First-principles data

InAlS2O (C2); RPBE+D3 (remark: doubtful: it includes the strain energy of another functional's geometry); energy of mixing from InAlO3 and InAlS3 in the R32 structure: 92.67 meV/atom
In2Al2S5O (C2); r²SCAN+D3(BJ); energy of mixing from InAlO3 and InAlS3 in the R32 structure: 85.97 meV/atom